* surface Co(CH$_{2}$CHCH$_{2}$)(CO)$_{3}$ splitting into Co(CO)$_{3}$ and CH$_{2}$CHCH$_{2}$, all adsorbed, on Co/Si-terminated CoSi(100) precovered with 2.6 CH$_{2}$CHCH$_{2}$ per nm², 1.56 nm² cell: RPBE//rev-vdW-DF2 transition-state energy relative to that on the clean surface, both referenced to the gas phase 1.37 eV
* reaction Rh(acac)(cod)* → Rh(acac)* + cod* on Rh(111) precovered with 5.1 H per nm², 1.57 nm² cell, acac: acetylacetonate, cod: 1,5-cyclooctadiene: optB88-vdW//rev-vdW-DF2 (remark: the same calculation in rev-vdW-DF2 missed its lab check on clean surfaces' barriers; the clean surface's value is doubtful; only an estimate, as no saddle converged; it binds differently on the clean surface) transition-state energy relative to that on the clean surface, both referenced to the gas phase 0.20 eV
* formation of CH$_{3}$* and OH* from CH$_{3}$OH* on iridium (111) precovered with CH$_{2}$CHCH$_{2}$ at an areal density of 2.9 × 10¹⁴ cm⁻², 1.03 nm² cell: RPBE//rev-vdW-DF2 (remark: the program warned about an electronic state; a lower path, on which other bonds change too, may exist; it binds differently on the clean surface) transition-state energy relative to that on the clean surface, both referenced to the gas phase 0.36 eV
* reaction MoBr* → Mo* + Br* on Si-terminated Mo$_{3}$Si(110) precovered with 14.8 Si per nm², 1.35 nm² cell: r²SCAN+rVV10//rev-vdW-DF2 (remark: the same calculation in rev-vdW-DF2 missed its lab check on clean surfaces' barriers; the layer has a lower arrangement that the search missed; the surface itself rearranges; the layer rearranges into a higher form than its reference, and a lower one may exist; the top lies below the separated reactants or products) transition-state energy relative to that on the clean surface, both referenced to the gas phase -0.88 eV
* formation of CH$_{3}$* and OH* from CH$_{3}$OH* on molybdenum (110) precovered with N(CH$_{3}$)$_{2}$ at an areal density of 4.5 × 10¹⁴ cm⁻², 1.12 nm² cell: r²SCAN+rVV10//rev-vdW-DF2 (remark: the same calculation in rev-vdW-DF2 missed its lab check on clean surfaces' barriers; the layer rearranges into a higher form than its reference, and a lower one may exist; only an estimate, as no saddle converged; it binds differently on the clean surface) transition-state energy relative to that on the clean surface, both referenced to the gas phase 0.16 eV
* SiH$_{3}$N(CH$_{3}$)$_{2}$* → SiH$_{2}$N(CH$_{3}$)$_{2}$* + H* on tetragonal WSi$_{2}$(112), Si-terminated, 9.6 CO nm⁻² precoverage, 1.24 nm² cell: RPBE//rev-vdW-DF2 (remark: the layer has a lower arrangement that the search missed; the barrier may be far too high, as the path may not begin at the reactant's lowest pose; the saddle has no imaginary mode on a rigid slab; the surface itself rearranges; counts from the reactant's rearranged layer; the search may have missed a lower arrangement of the layer; may include a further rebuilding of the surface; the layer is metastable) transition-state energy relative to that on the clean surface, both referenced to the gas phase 0.82 eV
* SiH$_{3}$N(CH$_{3}$)$_{2}$(ads) → SiH$_{2}$N(CH$_{3}$)$_{2}$(ads) + H(ads) on TiSi$_{2}$(111) (C54 phase, Si termination, Br precoverage 8.8 nm⁻²), 1.36 nm² cell: r²SCAN+rVV10//rev-vdW-DF2 (remark: the same calculation in rev-vdW-DF2 missed its lab check on clean surfaces' barriers; the layer has a lower arrangement that the search missed; the surface itself rearranges; the search may have missed a lower arrangement of the layer; may include a further rebuilding of the surface; the layer is metastable; it binds differently on the clean surface) transition-state energy relative to that on the clean surface, both referenced to the gas phase 2.17 eV
* reaction Al(C2H5)3* → Al(C2H5)2* + C2H5* on Al-terminated γ-TiAl(110) precovered with 6.6 C2H5 per nm², 1.37 nm² cell: rev-vdW-DF2 (remark: this method missed its lab check on clean surfaces' barriers; the barrier may be too high, as the path starts above the reactants' lowest state; the saddle has no imaginary mode on a rigid slab; the surface itself rearranges; the layer rearranges into a higher form than its reference, and a lower one may exist; may include a further rebuilding of the surface; it binds differently on the clean surface) transition-state energy relative to that on the clean surface, both referenced to the gas phase 3.54 eV
* reaction NiCp(NO)* → Ni(cyclo[CCHCHCHCH])(NO)* + H* on Al/Ni-terminated NiAl(110) precovered with 22.4 Ni per nm², 0.94 nm² cell: RPBE//rev-vdW-DF2 (remark: the surface itself rearranges; the layer rearranges into a higher form than its reference, and a lower one may exist; it binds differently on the clean surface) transition-state energy relative to that on the clean surface, both referenced to the gas phase -3.37 eV
* Al(CH$_{3}$)$_{2}$Cl* → Al(CH$_{3}$)Cl* + CH$_{3}$* on the Al/Sc-terminated Al$_{3}$Sc(111) surface with 16.4 preadsorbed Al atoms/nm², 1.16 nm² cell: optB88-vdW//rev-vdW-DF2 (remark: the same calculation in rev-vdW-DF2 missed its lab check on clean surfaces' barriers; the saddle has no imaginary mode on a rigid slab; the surface itself rearranges; it binds differently on the clean surface) transition-state energy relative to that on the clean surface, both referenced to the gas phase -0.32 eV
* reaction CH$_{3}$OH* → CH$_{2}$OH* + H* on Ru(10$\bar{1}$5) precovered with 1.2 DMBD per nm², 1.69 nm² cell, dmbd: 2,3-dimethylbutadiene: r²SCAN+rVV10//rev-vdW-DF2 (remark: the same calculation in rev-vdW-DF2 missed its lab check on clean surfaces' barriers; the clean surface's cell may differ in width) transition-state energy relative to that on the clean surface, both referenced to the gas phase 0.03 eV
* the reaction NiCp(NO)* → Ni(Cp)* + NO* on Ni-terminated δ-Ni2Si(100) (axes b < a < c) precovered with 13.4 Si per nm², 1.05 nm² cell: r²SCAN+rVV10//rev-vdW-DF2 (remark: the same calculation in rev-vdW-DF2 missed its lab check on clean surfaces' barriers; it binds differently on the clean surface) transition-state energy relative to that on the clean surface, both referenced to the gas phase 0.07 eV
* the reaction N(CH3)2* → CH3NCH2* + H* on Al-terminated Al3Ti(110) precovered with 11.4 C per nm², 1.4 nm² cell: r²SCAN+rVV10//rev-vdW-DF2 (remark: the same calculation in rev-vdW-DF2 missed its lab check on clean surfaces' barriers; the barrier may be too high, as the path starts above the reactants' lowest state; the surface itself rearranges; may include a further rebuilding of the surface) transition-state energy relative to that on the clean surface, both referenced to the gas phase -1.32 eV
* the reaction SiH3Cl* → SiH2Cl* + H* on Si-terminated tetragonal MoSi2(112) precovered with 16.9 F per nm², 1.24 nm² cell: optB88-vdW//rev-vdW-DF2 (remark: the same calculation in rev-vdW-DF2 missed its lab check on clean surfaces' barriers; the layer has a lower arrangement that the search missed; the surface itself rearranges; the layer rearranges into a higher form than its reference, and a lower one may exist; may include a further rebuilding of the surface; it binds differently on the clean surface) transition-state energy relative to that on the clean surface, both referenced to the gas phase 1.40 eV
* Si$_{3}$H$_{8}$* + F* → SiH$_{3}$SiH$_{2}$SiH$_{2}$* + HF* on Si-terminated NbSi$_{2}$(10$\bar{1}$2) with a F precoverage of 16.3 per nm², 1.53 nm² cell: RPBE//rev-vdW-DF2 (remark: the layer has a lower arrangement that the search missed; the surface itself rearranges; the layer rearranges into a lower form than its reference; may include a further rebuilding of the surface; it binds differently on the clean surface; the clean surface's value is doubtful) transition-state energy relative to that on the clean surface, both referenced to the gas phase 1.52 eV
* the reaction Co(CO)3(NO)* → Co(CO)2(NO)* + CO* on Si-terminated CoSi2(111) precovered with 3.6 CO per nm², 1.12 nm² cell: r²SCAN+rVV10//rev-vdW-DF2 (remark: the same calculation in rev-vdW-DF2 missed its lab check on clean surfaces' barriers; it binds differently on the clean surface; the clean surface's value is doubtful) transition-state energy relative to that on the clean surface, both referenced to the gas phase -0.29 eV